Simulation summary

CH2C(O)CHC(CH2)O* dissociation to CH2C(O)CHC(CH)O* + H* on O/Ru(0001) with 3.9 O atoms/nm², slab cell with a surface area of 1.02 nm² by harmonic transition-state theory on optB88-vdW//rev-vdW-DF2 (remark: the same calculation in rev-vdW-DF2 missed its lab check on clean surfaces' barriers; the layer rearranges into a higher form than its reference, and a lower one may exist) => log10 of the forward rate constant in s⁻¹ (200 °C) -0.5, log10 of the forward rate constant in s⁻¹ (300 °C) 1.9, log10 of the forward rate constant in s⁻¹ (400 °C) 3.7, log10 of the backward rate constant in s⁻¹ (300 °C, per site at unit coverages) 10.8
SiH3(NMe2) adsorbed on Si(100)-(2×1), with one H on each dimer atom, molecular adsorbate, areal density 0.85 nm⁻² by rev-vdW-DF2//r²SCAN+rVV10 (remark: not checked against measurements) => adsorption energy (negative if bound) -0.36 eV
a single Cu adatom at an A step (with a square microfacet), with Sb in every second site of its edge, of Cu(111) by transition-state theory on PBEsol with r²SCAN+rVV10's prefactor (remark: the same calculation in r2SCAN+rVV10 missed its lab check on barriers; the adatom is metastable, as it's lower once it enters or rearranges the surface; the added element's arrangement is assumed; the prefactor is assumed, and may be tenfold off) => rate per path of descending the step by exchange (25 °C) 370000 s⁻¹, rate per path of descending the step by exchange (100 °C) 8.4e+06 s⁻¹, rate per path of descending the step by exchange (250 °C) 2.9e+08 s⁻¹, rate per path of descending the step by exchange (400 °C) 2.1e+09 s⁻¹
scission of the Si-N bond of Si(NH2)3-NH2 (a Si3N4 model cluster) by NH2O⁻ in aqueous solution, with 3 extra explicit water molecules and 1 M etchant, via an associative route by PBE0-D3(BJ)/SMD//B3LYP-D4 (remark: this method missed its lab check; the change with temperature is unreliable; ωB97M-V's Si-N barriers are far below those from measured etch rates) => log10 of the Eyring rate per bond in s⁻¹ (80 °C, 1 mol/L of etchant) 3.0
amorphous HfO2 surface bearing 6.7 OH groups per nm², reaction O-[C4H12NSi]* + Hf(MeCp)2Me2 → O-Hf(MeCp)2Me* + [C4H12NSi]Me (Hf(MeCp)2Me2 = dimethylbis(methylcyclopentadienyl)hafnium) at a full inhibitor layer of bis(dimethylamino)dimethylsilane (bound by SiMe2(NMe2)2 + H* → SiC4H12N* + C2H7N; 1.7 per nm²), at a gas pressure of 10 Pa, in a 1.19 nm² simulation cell by transition-state theory on HSE06-D3(BJ)//r²SCAN+rVV10 (remark: not checked against measurements; crowded by its periodic images; from a constrained structure, not a true saddle; one patch of a glass that a learned potential made; other bonds change too; with estimated vibrations) => log10 of the rate constant of the reaction from the adsorbed state in s⁻¹ (250 °C) -24.9
dried amorphous SiO2, with strained, exposed Si and 1.4 free OH per nm², C atom (in C5HF6O2; bonded to 3 F and C; C-F 1.33 to 1.35 Å, C-C 1.52 Å) of reacted hexafluoroacetylacetone (enol) (split into C5HF6O2 (on Si) and H (on O)), coverage 0.69 per nm² by HSE06 ΔSCF on r²SCAN+rVV10 geometries (remark: its lab check passed, but had no case like this; one small patch, and a learned potential made the glass; the surface is metastable, as it has a lower form; other products may be lower) => core-level C 1s binding energy (from the vacuum level of the adsorbate-free surface, calibrated to one measured line) 298.71 eV
InGaZnO4 in the amorphous phase, O atom (bonded to 3 Ga; 2.81 Å from the defect) at interstitial H (charge -1; as H on metal; nearest metals Ga at 1.6 Å, Zn at 1.8 Å, Ga at 2.9 Å, In at 3.0 Å and Ga at 3.2 Å) by r²SCAN (remark: not checked against measurements; a learned potential made the glass; usually not the lowest form at this charge; without the cell's charged background, about 0.2 eV higher per unit of positive charge; with the core hole its sign may differ) => initial-state O 1s binding-energy shift (relative to its element's mean in the defect-free film) 0.34 eV, initial-state O 1s binding-energy shift (relative to the same atom without the defect) -0.40 eV
hafnium-doped rocksalt GaN, dopant site fraction 6.25%, compensating cation-vacancy site fraction 2.08%, fully relaxed Ga44Hf3N48 supercell, one special quasi-random structure by r²SCAN+rVV10 => volume per cation site 19.04 Å³
adsorbate-free (111) surface of CoSi2 with Si/Co/Si as its top three atomic layers, surface Si atom (bonded to 3 Co and 2 Si, and to Si of the adsorbate; level with the adsorbate-free surface's top heavy atom) beside intact adsorbed SiH2, at a coverage of 0.91/nm² by PBEsol ΔSCF on r²SCAN+rVV10 geometries (remark: its lab check passed, but had no case like this) => core-level Si 2p3/2 binding energy (from the Fermi level, calibrated to one measured line) 99.03 eV, core-level Si 2p3/2 binding-energy shift (relative to the substrate's own line) -0.55 eV
orthorhombic Hf0.5Zr0.5O2(100)/amorphous SiO2 stack, O atom (bonded to 1 Si at 1.61 Å and 1 Zr at 2.06 Å with an angle of 122°; 2.5 Å from the defect's centre; 0.5 Å into the amorphous SiO2 from the interface) at an O vacancy (charge -2; 1.8 Å into the orthorhombic Hf0.5Zr0.5O2 from the interface) in a stack by HSE06 ΔSCF (remark: atoms' shifts narrowly missed their lab check; one small model of the interface; the alloy is an ordered stand-in) => core-level O 1s binding-energy shift (relative to the same atom without the defect) -0.52 eV
one Mo atom adsorbed on two Nb monolayers grown pseudomorphically on Ta(110) by transition-state theory on RPBE with r²SCAN+rVV10's prefactor (remark: not checked against measurements; the added element's arrangement is assumed) => rate per path of hopping in the easiest direction (25 °C) 2.1e+06 s⁻¹, rate per path of hopping in the easiest direction (100 °C) 3.3e+07 s⁻¹, rate per path of hopping in the easiest direction (250 °C) 7.5e+08 s⁻¹, rate per path of hopping in the easiest direction (400 °C) 4.2e+09 s⁻¹
neutral Mg atom interacting with a neutral S atom in vacuum, lowest electronic state found, unrestricted calculation by scalar-relativistic LDA (remark: unlike r2SCAN's) => net number of unpaired spins (0.125 Å apart) 2, net number of unpaired spins (0.15 Å apart) 2, net number of unpaired spins (0.3 Å apart) 2
RhSi in P21/c, r2SCAN structure, axes a < b < c by PBEsol + Boltzmann transport with a constant mean free path (remark: not checked against measurements) => transverse orbital magnetoresistance Δρ/ρ (averaged over three axes, with field times mean free path at 100 T nm) 0.96 %, transverse orbital magnetoresistance Δρ/ρ (averaged over three axes, with field times mean free path at 1000 T nm) 65 %, longitudinal orbital magnetoresistance Δρ/ρ (averaged over three axes, with field times mean free path at 100 T nm) 0.12 %, longitudinal orbital magnetoresistance Δρ/ρ (averaged over three axes, with field times mean free path at 1000 T nm) 2.9 %
SiH4 on the unhydroxylated, clean rutile SnO2(110) slab, molecular adsorbate, areal density 0.78 nm⁻² by r²SCAN+rVV10 (remark: at best metastable, as a reacted form is lower in r2SCAN+rVV10) => shortest bond from adsorbate H to surface Sn 2.08 Å, largest change in Si-H bond length on adsorption 0.048 Å
the reaction NHNH* → NHN* + H* on Pt(111) by rev-vdW-DF2 => N-H distance in the transition state (breaking bond) 1.36 Å, magnitude of the transition state's imaginary frequency (rigid slab) 1011 cm-1, net Bader charge on the adsorbate in the transition state -0.15 e, zero-point correction to the forward barrier -0.17 eV
one Rh atom on free-standing graphene with a divacancy whose 4 rim atoms are alternately substituted by N and O, at the energy maximum along the penetration reaction coordinate by r²SCAN+rVV10 (remark: the spin state depends on the k-mesh) => Hirshfeld moment of Rh 1.41 μB, net spin moment 1.86 μB
HfO2:Ba (Pca2₁, 3.12% cation-site substitution, 1.56% of O sites vacant for charge balance), on a (001) polar-phase template at +3% epitaxial strain, in its own energetically favored orientation, one Hf31BaO63 quasirandom configuration by r²SCAN (remark: not checked against measurements) => shortest edge of the pseudocubic cell 4.977 Å, middle edge of the pseudocubic cell 5.184 Å, longest edge of the pseudocubic cell 5.427 Å
the gas-phase reaction Si(NMe2)3(OEt) → SiH(NMe2)3 + MeCHO by r²SCAN-D4//PBE0-D3(BJ) (remark: not checked against measurements) => reaction enthalpy at 298 K 183.3 kJ/mol
gaseous 2,4-dimethyl-1,3-pentadiene (Hdmpd), C atom (bonded to 3 H and C; the lower in binding energy of 2 such; one of 2 alike), single molecule in vacuum by RPBE ΔSCF on r²SCAN+rVV10 geometries => core-level C 1s binding energy (from the vacuum level, calibrated to one measured line) 290.39 eV, core-level C 1s binding-energy shift (relative to C bonded to 4 H in gaseous CH4) -0.45 eV
reaction of HF with SiF(NH2)2(NHSiH3) in water to give SiH3(NH2) and SiF2(NH2)2, solutes in molecular (undissociated) form, 1 M in pure water, implicit solvation only by ωB97M-V/SMD//B3LYP-D4 (remark: checked against only a few measurements; the continuum hydrates HF too weakly) => Gibbs energy of reaction at 25 °C -77.1 kJ/mol, electronic energy of reaction -70.9 kJ/mol
zb-AlN:Yb with Yb on 25% of cation sites, fully relaxed Al36Yb12N48 supercell, one special quasi-random structure by r²SCAN+rVV10 => effective coordination number of Al 4.0, mean bond length of Al 1.914 Å, effective coordination number of Yb 4.0, mean bond length of Yb 2.170 Å, effective coordination number of N 3.6, mean bond length of N 1.944 Å
W_Al in Al3Ti(110) (Al termination, depth 1.1 Å) by rev-vdW-DF2 => height of W above the clean surface's top atoms -1.33 Å, displacement of W from the lattice site 0.22 Å, distance from W to the nearest Ti 2.71 Å, distance from W to the nearest Al 2.78 Å, Bader charge of W -1.66 e, largest displacement of a host atom 0.12 Å
a-InZnO (In:Zn = 5:1), O atom (bonded to 2 In and 1 Zn; to 3 In and 1 Zn without the defect; 3.63 Å from the defect) at an O vacancy (charge +2; the missing O was bonded to 1 In and 2 Zn; nearest metals In at 2.4 Å, Zn at 2.4 Å, Zn at 2.7 Å, In at 3.6 Å and In at 3.7 Å) by r²SCAN (remark: such values missed their lab check; a learned potential made the glass) => quadrupole coupling C_Q of ¹⁷O 4.71 MHz, field-gradient asymmetry η 0.59
cyclo[CCCH(O)CHCHCH]_ads → cyclo[CCCCH(O)CHCH]_ads + H_ads at the molybdenum (321) surface by harmonic transition-state theory on RPBE//rev-vdW-DF2 => log10 of the forward rate constant in s⁻¹ (200 °C) 3.6, log10 of the forward rate constant in s⁻¹ (300 °C) 5.3, log10 of the forward rate constant in s⁻¹ (400 °C) 6.5, log10 of the backward rate constant in s⁻¹ (300 °C, per site at unit coverages) 4.6
dinickel silicide in Pnma, interstitial H, at 1 bar H2, assuming no compound formation by r²SCAN+rVV10 on rescaled r²SCAN geometries (remark: not checked against measurements) => log10 of the solubility in H atoms per host atom (100 °C) -16.0, log10 of the solubility in H atoms per host atom (400 °C) -10.5, log10 of the solubility in H atoms per host atom (800 °C) -7.8
aqueous cleavage of the Ga-O bond of [Ga(OH)3-OSi(OH)3]⁻ (a cluster model of a silicate of Ga) by H2O2 (keeping its O-O bond), 3 additional explicit waters, etchant concentration 1 mol/L, via initial coordination of the entering group to the metal by ωB97M-V/C-PCM//B3LYP-D4 (remark: this method missed its lab check; includes the metal's uptake of water; the metal may hold too few waters; forms with a further bridge, which can be much lower, were left out) => Gibbs energy of the product complex relative to the separated reactants (25 °C) 10.9 kJ/mol
tetragonal (P42/nmc) HfO2 with Si on 6.25% of the cation sites, with the dopants filling adjacent cation planes in turn, normal to the polar phase's c axis, stress-free, Hf30Si2O64 cell by r²SCAN (remark: not checked against measurements; the tetragonal cell is distorted, and is tetragonal only on average) => shortest edge of the pseudocubic cell 5.031 Å, middle edge of the pseudocubic cell 5.057 Å, longest edge of the pseudocubic cell 5.214 Å
amorphous HfO2 film on amorphous Al2O3, O atom (bonded to 1 Al at 1.83 Å and 2 Hf at 2.06 to 2.12 Å; 1.6 Å from the defect's centre; 1.3 Å into the amorphous HfO2 from the interface) at an O vacancy (charge +2; 1.7 Å into the amorphous HfO2 from the interface) in a stack by HSE (remark: one small model of the interface; includes a wider rearrangement of the stack) => intrinsic-atomic-orbital (IAO) charge of O (ground state) -0.79 e
reaction Ir(EtCp)(cod)(g) + 81/2 N2O(g) → Ir(s) + 15 CO2(g) + 81/2 N2(g) + 21/2 H2O(g), cod: 1,5-cyclooctadiene by ωB97M(2) with measured sublimation enthalpies (remark: the same calculation in ωB97M-V missed its lab check) => reaction enthalpy at 298 K -122.49 eV
hydrolysis of the Ge–H bond of Ge(OH)3-H in water, microsolvated by 3 additional waters, in pure water, associative channel by ωB97M-V/SMD//B3LYP-D4 (remark: this method missed its lab check; ωB97M-V's barriers for Ge and SiGe are far above those from measured etch rates) => Gibbs energy barrier at 25 °C (largest rise from the reactants or any minimum reached first) 145.4 kJ/mol, log10 of the Eyring rate per bond in s⁻¹ (25 °C, in pure water) -12.7
β-Si3N4(0001) surface terminated with 6.0 NH2 and 6.0 NH per nm², band of the symmetric N-H stretch of weakly hydrogen-bonded NH2 bonded to Si (one mode per cell) at the reacting site before the step N-H* + SiH2I2 → N-SiH2I* + HI, 1.5 nm² per periodic cell by GGA-PBEsol (remark: not checked against measurements) => infrared intensity (per cell, field normal to the surface) 2.6 km/mol
Ge vacancy near the heterointerface of Si0.5Ge0.5 coherently grown on Si(001), 4.9 Å deep in Si0.5Ge0.5 from interface 1, site coordinated by 2 Ge and 2 Si by TASK (remark: one site in one model; shallow levels aren't counted) => stable charge with the Fermi level at the VBM of Si0.5Ge0.5 0.00 e, stable charge with the Fermi level at the CBM of Si0.5Ge0.5 -2 e